DFT results

| Crystal | Functional | Remark | Energy barrier for passing through the monolayer from its lowest-energy site [eV] |
|---|---|---|---|
| Ta adatom on freestanding pristine 1H-WSe$_2$ monolayer, biaxially stretched by 2% | r²SCAN+rVV10 | not checked against measurements; the top is a crossing of two electronic states; assumes that the spin changes freely | 3.05 |
| one Sc atom on a free-standing h-BN sheet, one layer thick, with a 21.8° grain boundary built from 5-7 dislocation cores with N-N bonds | RPBE on r²SCAN+rVV10 geometries | not checked against measurements; the highest hop lies on one face, not in the crossing | 4.12 |